| compound | case | method | remark | ΔE_sol (reactant α-cristobalite, product m-ZrO₂) [eV per Si] |
|---|---|---|---|---|
| unsupported 6-cation-layer ZrO₂ (101) slab cleaved from the tetragonal P42/nmc phase | indexed on a 3.6 × 3.6 × 5.2 Å cell, with 2 H2O taken up on each face, doped with 1 Si for Zr per 45 Å² cell, dopants in the middle layers | r2SCAN+rVV10 | not checked against measurements | 1.024 |